Computed values

Formula	Space group	Case	Method	Remark	Result	experiment
Y8Si3Te3Se	R-3m, no. 166	neutral missing silicon atom (V_Si), simulation box of 30 atoms	r2SCAN+D3(BJ)	-	density of states within about 0.4 eV of the Fermi level 0.438 states/eV per atom	-
intermetallic Fe3Co2Pd4Ni3	Pmm2, no. 25	-	GGA-PBEsol	-	density of states within about 0.4 eV of the Fermi level 0.808 states/eV per atom; spin polarisation near the Fermi level -55.68 %; largest spin moment on one atom 3.083 μB	-
zirconium rhodium germanide ZrRh3Ge2	P6_3/mmc, no. 194	silicon substituting for germanium (Si_Ge), 1-in-12 replacement	r²SCAN	-	lattice constant a 4.243 Å; lattice constant c 11.72 Å; mean distance from the doped site to its 7 nearest neighbours 2.530 Å; change in volume per atom -0.371 %	-
intermetallic EuHg3	P6_3/mmc, no. 194	(0001)-oriented surface, thickness t = 7.6 Å	r²SCAN	not the ground state	net magnetic moment 1.91 μB per atom	-
HfCs2Br4ClI	I4mm, no. 107	-	vdW-DF-cx	-	hole mass (harmonic mean over directions) 0.809 m_e; energy of mixing from Cs2HfBr5I and Cs2HfCl5I in the I4mm structure 2.445 meV/atom	-
C54 TiSi2	Fddd	Gd substituting for Ti, 1 in 12	r²SCAN	-	density of states within about 0.4 eV of the Fermi level 0.381 states/eV per atom; spin polarisation near the Fermi level -2.38 %; net spin moment of the cell 7.295 μB; largest spin moment on one atom 7.015 μB	-
copper aluminate	Fd-3m, no. 227	neutral copper antisite on the aluminum site (Cu_Al), simulation box of 28 atoms	HSE	doubtful: the run may have ended in a false, metastable or unconverged electronic or spin state	net spin moment of the cell 2 μB; largest spin moment on one atom 0.973 μB	-
Sc3SeS2	Immm, no. 71	-	DFT-LDA	doubtful: it includes the strain energy of another functional's geometry	formation energy -2.07 eV per atom	-
scandium indium sulfide ScInS2	P6_3/mmc, no. 194	(11-20)-oriented surface, thickness t = 3.7 Å	r²SCAN	-	calculated smallest direct gap 2.394 eV	-
In2Al5GeSb6	P1	middle pair	GGA-PBEsol	doubtful: the reference from which the result counts may be unsound	interaction energy of the pair (negative for attraction) 0.128 eV	-
delafossite CuYO2	R-3m, no. 166	cadmium substituting for copper (Cd_Cu), 1-in-7 replacement	GGA-PBEsol	-	calculated widest gap near the Fermi level 1.409 eV; calculated gap between filled and empty levels 0.000 eV	undoped CuYO2 (phase not stated): optical gap = 3.5 eV
intermetallic Ta3Sn	Pm-3n, no. 223	silver substituting for tantalum (Ag_Ta), 1-in-24 replacement	r²SCAN	-	lattice constant a 5.292 Å; mean distance from the doped site to its 14 nearest neighbours 3.113 Å; change in volume per atom -0.027 %	-
RuAgCsBr5Cl	P1, no. 1	-	GGA-PBEsol	-	largest spin moment on one atom 1.145 μB; energy of mixing from CsAgRuCl6 and CsAgRuBr6 in the P312 structure -0.687 meV/atom	-
zirconium copper antimonide Zr5CuSb3	P6_3/mcm, no. 193	iron substituting for copper (Fe_Cu), 1-in-4 replacement	GGA-PBEsol	-	density of states within about 0.4 eV of the Fermi level 0.623 states/eV per atom	-
YSc4GaN6	P2/m	neutral N vacancy (site 1 of 4), 24-atom cell	r²SCAN	-	mean outward shift of the defect site's first shell of neighbours 0.070 Å; largest shift of a host atom 0.177 Å	-
Al4InP4As	R3m, no. 160	(11-20)-oriented surface, thickness t = 7.9 Å	optB86b-vdW	-	ionization potential 5.70 eV	-
iron germanide Fe3Ge2	R-3m, no. 166	(10-11)-oriented surface, thickness t = 8.3 Å	GGA-PBEsol	-	mean distance to the nearest neighbour 2.403 Å; distance between the film's outermost nuclei 7.491 Å; shortest distance between two atoms 2.348 Å	-
Cu2SiS3	Fdd2, no. 43	tellurium substituting for sulfur (Te_S) (site 3 of 3), 1-in-12 replacement	HSE	-	substitution energy 0.95 eV	-
BiMnS2Cl	Pnma, no. 62	(010)-oriented surface, thickness t = 3.8 Å	HSE	not the ground state	net magnetic moment 1.00 μB per atom	-
intermetallic Ni2InSn	Pmm2, no. 25	neutral missing indium atom (V_In) (next to 2 In, 6 Ni and 1 Sn), 24-atom supercell, elemental reference states	SevenNet-0 (machine-learned potential)	-	formation energy 1.42 eV	-
intermetallic Ru3Pt5	P4/mmm, no. 123	(110)-oriented surface, thickness t = 7.7 Å	r²SCAN	-	mean distance to the nearest neighbour 2.585 Å; distance between the film's outermost nuclei 5.734 Å; shortest distance between two atoms 2.506 Å	-
Rb2Ag2SeTe	P-6m2	Pt substituting for Ag (next to 3 Te), 1 in 8	AM05	doubtful: the moment doesn't fit the electron count, so bands are partly filled on this k-mesh	net spin moment of the cell 0.555 μB; largest spin moment on one atom 0.190 μB	-
intermetallic Mg5GaSn	P4/mmm, no. 123	silicon substituting for gallium (Si_Ga), 1-in-8 replacement	r²SCAN	doubtful	density of states within about 0.4 eV of the Fermi level 0.248 states/eV per atom	-
RbVO3	Pbcm	(010) surface, 11.3 Å film	PET-OMAD-S (machine-learned potential)	-	surface energy 0.22 J/m²	-
intermetallic ScAuAgGa	-	film with its surfaces parallel to the (110) planes, about 9 Å thick, with zinc in place of the outermost silver	DFT-LDA	-	density of states within about 0.2 eV of the Fermi level 0.509 states/eV per atom	-
α-dicobalt silicide	-	iron substituting for silicon (Fe_Si), 12.5% Fe doping	HISS	-	density of states within about 0.4 eV of the Fermi level 0.188 states/eV per atom; spin polarisation near the Fermi level 9.75 %; net spin moment of the cell 23.7 μB; largest spin moment on one atom 3.277 μB	-
Ga2CdSiAs4	I-42m, no. 121	-	HSE	-	elastic constant C44 54.22 GPa; Poisson's ratio (Hill average) 0.252; longitudinal speed of sound in a polycrystal 4.956 km/s; transverse speed of sound in a polycrystal 2.853 km/s; elastic Debye temperature 329.8 K	-
triclinic copper(II) tungstate	-	rhenium substituting for copper (Re_Cu), 1-in-4 replacement	r²SCAN	not the ground state	net spin moment of the cell 4 μB	-
Al4GaPAs4	Cm, no. 8	-	DFT-LDA	doubtful	mean electron effective mass 0.33 electron masses	-
LaNb2Al4	I4/mmm	(100) surface, 14.0 Å film	DFT-LDA	doubtful: it includes the strain energy of another functional's geometry	surface energy 1.74 J/m²	-
GaCa2GeAs	P2_1/m, no. 11	phosphorus substituting for germanium (P_Ge), 1-in-6 replacement	GGA-PBEsol	doubtful: it relaxed to a cell whose proportions differ from the given one's by over 8%	substitution energy -0.39 eV	-
ScTeS2	P2_1/m, no. 11	-	OFR2	doubtful: it includes the strain energy of another functional's geometry	energy of mixing from ScTe3 and ScS3 in the Cmcm structure -69.41 meV/atom	-